Calculated properties

[r2SCAN+rVV10] Ni3Sn4(001) (C2/m) on top of BaHI(001) (P4/nmm): d_min (film–substrate) = 2.73 angstrom, interface dipole barrier = 0.47 eV
[r2SCAN+rVV10] TiAl(101) on O-ended PdCoO2(0001) (delafossite structure): metal–substrate distance = 1.24 angstrom